Calculated properties

We ran PBE+D3(BJ) on Zr4SSe7 (No. 6) and found that its energy of formation is -1.4 eV per atom.